DFT (PBEsol) predicts that a single Mo adatom at an A step (with a square microfacet) of Zn(0001) (remark: the same calculation in r2SCAN+rVV10 missed its lab check on barriers; the adatom is metastable, as it's lower once it enters or rearranges the surface; the adatom is partly embedded, or the surface buckles under it; probably depends on the cell's size; functionals disagree on its spin) has a barrier to adatom hopping along the ascending step edge, on the lower terrace side of 0.942 eV.